First-principles data

| Formula | Space group | System | Functional | Lowest Γ-point phonon frequency excluding acoustic modes (imaginary reported as negative) [cm⁻¹] |
|---|---|---|---|---|
| YSc$_{2}$Ga$_{3}$N$_{6}$ (yttrium scandium gallium nitride) | C2/m | - | PET-OMAD-S (machine-learned potential) | -170.5 |
| lead(II) zirconate | P4mm | - | PET-MAD-S 1.6 (machine-learned potential) | -61.35 |
| CaVCl$_{5}$ (calcium vanadium chloride) | C2/c | - | PET-OMat-S (machine-learned potential) | -54.35 |
| dhcp Al | P63/mmc | - | DFT (LDA) | 81.77 |
| NbSi$_{7}$C$_{8}$ | P3m1 | - | SevenNet-l3i5 (machine-learned potential) | 64.06 |
| Au$_{6}$SbAsO$_{8}$ | P23 | - | MACE-MPA-0 (machine-learned potential) | -131.8 |
| Sb2SeTe2 | - | sheet, -1% biaxial strain in its plane | PET-OMat-S (machine-learned potential) | 47.04 |
| intermetallic TiNi$_{3}$ | Pm-3m | on the lattice of FeNi3 | DFT-PBEsol | 228.7 |